Ga vacancy near the interface of Al2O3 on GaN(0001), 4.2 Å into the GaN from interface 2 (N-face (000-1) GaN against Al2O3), site bonded to 4 N
functional: DFT (r2SCAN)
remark: one site in one model; the defect moves or rebonds away from this site; includes a wider rearrangement of the stack; not converged with the cell's size; an unsure charge correction; the same calculation in HSE06 missed its lab check
effective correlation energy U_eff at charge state +3: 1.00 eV

tetragonal rutile tin dioxide, tin vacancies, BTE-RTA, T = 300 K, q = -4, n_def = 1e20 cm⁻³, carrier-phonon scattering not included
functional: PBEsol (partly with r2SCAN force constants) + T-matrix and Boltzmann transport
remark: the same calculation in r2SCAN missed its lab check on dopants that give free carriers; the defect's scattering is probably a little low; the change in the bonds probably reaches beyond the atoms calculated; a lower structure may have been missed; this charge state may not be the stable one
phonon frequency at 50% thermal conductivity accumulation: 2.3 THz
MFP at the 50% point of the phonon thermal conductivity accumulation function: 39 nm

step in which adsorbed Al(C2H5)2 and adsorbed RhCl3 react to give adsorbed Al(C2H5)2Cl and adsorbed RhCl2 on Al/Rh-terminated RhAl(110)
functional: RPBE//rev-vdW-DF2
remark: this method puts whole depositions too far uphill
ΔEr (each adsorbed species calculated separately): -1.06 eV

α-cristobalite SiO2(101) surface with a single-silanol density of 4.9 nm⁻², reaction O-SiMe3* + WF6 → O-WF5* + SiMe3F (inhibitor's displacement; following O-H* + SiMe3(NMe2) → O-SiMe3* + HNMe2; the grafted Si is bonded to one O of the surface), 1.63 nm² surface cell
functional: ωB97M-V//r2SCAN+rVV10
remark: not checked against measurements; a higher saddle may lie on the way
activation barrier relative to the adsorbed state: 1.64 eV
ΔETS with reactants at infinite separation as reference: 1.24 eV
activation energy of the reverse reaction starting from the adsorbed products: 1.99 eV
overall activation energy, largest rise from any state to a later one, with desorption included: 1.64 eV

non-crystalline Ga2O3, O vacancy (charge +1; the missing O was bonded to 3 Ga; nearest metals Ga at 1.8 Å, Ga at 2.1 Å, Ga at 3.0 Å, Ga at 3.2 Å and Ga at 3.3 Å)
functional: DFT (r2SCAN)
remark: not checked against measurements; a learned potential made the glass; this form is never the stable one in HSE06
overall ESR hyperfine broadening from In, Ga and H nuclei (standard deviation σ): 135.3 mT
root-mean-square width of the entire electron spin resonance spectrum arising from indium, gallium and hydrogen hyperfine interactions (neglecting the nucleus that broadens it most): 2.6 mT
spin PR (fraction of the ~180-atom supercell): 0.020

antipolar Pbca phase of ZrO2 with 18.8% Ce substitution on the cation sublattice, relaxed lattice parameters and positions (zero stress), one Zr26Ce6O64 SQS, no configurational averaging
functional: r2SCAN+rVV10
pseudocubic short-axis length: 5.126 Å
intermediate pseudocubic lattice constant: 5.162 Å
pseudocubic long-axis length: 5.307 Å

SiI2OCH3* dissociation to CH3O* + SiI2* on TaSi2(10-12)-Si
functional: harmonic transition-state theory on RPBE//rev-vdW-DF2
log10(k1/s⁻¹), forward step, T = 200 °C: 11.8
log10(k1/s⁻¹), forward step, T = 300 °C: 12.0
log10(k1/s⁻¹), forward step, T = 400 °C: 12.1
log10 of the reverse rate coefficient in s⁻¹ per surface site at 300 °C, for unit coverages of the reacting species: 12.2

In-Ga-O in the amorphous phase (In:Ga at. ratio 1:1), In atom (with a share of the trapped electrons; neighbours O at 2.06, 2.12, 2.12 and 2.42 Å; nearest metal In at 3.03 Å; 1.76 Å from the defect) at an O vacancy (charge 0; the missing O was bonded to 3 In; nearest metals In at 1.8 Å, In at 2.0 Å, In at 2.0 Å, Ga at 3.2 Å and In at 3.6 Å)
functional: LAK on r2SCAN geometries
remark: such values missed their lab check, which had only other elements; a learned potential made the glass
¹¹⁵In quadrupole coupling C_Q (eQV_zz/h): 278 MHz
electric-field-gradient (EFG) asymmetry η: 0.39

PH on Si-terminated RhSi(011) in the MnP structure, indexed with b < a < c
functional: optB88-vdW//rev-vdW-DF2
remark: the same calculation in rev-vdW-DF2 missed its lab check
energy of formation from PH3(g) and H2(g): -0.97 eV

glassy LaAlO3, reaction La-O + NH3 → La-NH2 + H-O of one molecule with one La-O bond, a single bond of length 2.79 Å selected for low TS energy, target La bound to 6 O, departing O bound to 4 La at 87°, 127° and 130° from the bond
functional: r2SCAN+rVV10
remark: barely checked against measurements; a learned potential made the glass; other bonds change too; probably about 0.2 eV too low, to judge by coupled cluster on molecules; the search is unsure in glasses with a metal; the attacked bond doesn't fully break
transition state energy ETS (referenced to the free gas and pristine glass): -0.47 eV
activation energy relative to the molecule's lowest-energy state next to the bond: 0.44 eV

isolated system of one neutral lithium atom and one neutral argon atom, state: lowest found, ratio: interaction energy / unscreened nuclear repulsion energy
functional: scalar-relativistic r2SCAN
remark: not checked against measurements
screening function φ(0.05 Å): 0.710
screening function φ(0.07 Å): 0.635
screening function φ(0.1 Å): 0.541
screening function φ(0.125 Å): 0.478
screening function φ(0.15 Å): 0.427
screening function φ(0.2 Å): 0.350

4H-SiC (space group P63mc), interstitial Co, net spin 2 μB at charge +1 and 1 μB at charge 0, in a metastable form at charge +1
functional: hybrid DFT (HSE06)
remark: one charge is never the lowest (negative U); such values missed their lab check
free-to-bound emission linewidth at 0 K (electron capture in charge state +1): 0.34 eV
0 K emission peak width (FWHM) for capture of a VBM hole by the 0 charge state: 0.32 eV